Simulation summary

With r²SCAN+rVV10, we obtain for RbPaS3 (rubidium protactinium sulfide) (Pm-3m) an enthalpy of formation of -1.80 eV/atom.

With r²SCAN+rVV10, we obtain for CaPt2As (calcium platinum arsenide) (P63/mmc) a total magnetic moment per atom of 0.00 μB per atom.

Calculations on KTaSe3 (potassium tantalum selenide) (P63mc) with DFT (r2SCAN) yield a total magnetic moment per atom of 0.00 μB per atom.

Calculations on the Mn-Ru-Sn compound MnRuSn4 (I422) with DFT (r2SCAN) yield a volume of 20.0 Å^3/atom.

With DFT (r2SCAN), we obtain for shcherbinaite (vanadium pentoxide) (element: Li) a theoretical Eg (Li-filled) of 0.65 eV.

With r²SCAN+rVV10, we obtain for KNdO8S2 (P-1) an enthalpy of formation of -2.32 eV/atom.

Calculations on lead bismuth oxyiodide (PbBiO2I) (C2/m) with r²SCAN+rVV10 yield a total magnetic moment per atom of 0.00 μB per atom.

With r²SCAN+rVV10, we obtain for Hg3S2Te (C2) a total magnetic moment per atom of 0.00 μB per atom.

Calculations on Na5Sm2NbO8 (P2/m) with hybrid DFT (HSE06) yield a volume of 13.6 Å^3/atom.

Calculations on Mn2CrTe3 (manganese chromium telluride) (P63/mcm) with r²SCAN+rVV10 yield a current spin polarization along the optimal direction of 0.0 %, a largest altermagnetic band splitting of 0.00 eV, a mean altermagnetic band splitting of 0.000 eV and an E(lowest non-altermagnetic order) − E(lowest altermagnetic order) of -25.2 meV per magnetic atom.

With DFT (r2SCAN), we obtain for sodium peroxide (Na2O2) (P63/mmc) a shear modulus of 32 GPa and a Young's modulus of 80 GPa.

With DFT (r2SCAN), we obtain for the Y-Co-Cu compound YCo4Cu (P-3m1) a volume of 13.8 Å^3/atom.

Calculations on NaMnVO4 (sodium manganese vanadium oxide) (Cmcm) with r²SCAN+U yield a largest atomic magnetic moment of 3.98 μ_B, a magnetization of 0.00 T and a magnetic energy difference ΔE = E_other − EFM (lowest-energy other order) of -12 meV per magnetic atom.

Calculations on KCuTe (potassium copper telluride) (P63/mmc) (gap: HSE06, wavelength: 589, thickness: 500) with r²SCAN with spin-orbit coupling, by independent particles and with the shift to HSE06's gap, where absorption reaches 1 per μm yield an absorption onset (α = 1 μm⁻¹) with SOC of 1.66 eV.

With r²SCAN+rVV10, we obtain for CaRhP (P63/mmc) an enthalpy of formation of -1.06 eV/atom.

With DFT (r2SCAN), we obtain for the Ba-Pb-Bi compound BaPb2Bi (P4/mmm) a mass density of 9.35 g/cm³, an energy above the convex hull of competing phases of 53 meV atom⁻¹, a cohesive energy Ec of 2.99 eV/atom and a D(EF) of 0.63 per eV per atom.